Calculated properties

DFT (PBEsol) predicts that HfPdNiCu [#47] has a formation energy from the elements of -0.37 eV/atom.